Computed values

Task: estimate the r2SCAN+rVV10 result for a gain peak (mostly the antisymmetric Si-H stretch of SiH3 bonded to Si) in the infrared difference spectrum (after less before, reacting groups only, field normal to the surface, 20 cm-1 line width) of the step Si2H6(g) → Si2H5* + H* (at the two atoms of one dimer (bare Si and bare Ge)) on (2×1) Si(001) with H termination everywhere else (2.4 nm² cell) (remark: the product may have lower forms).
Answer: harmonic frequency ω 2211 cm-1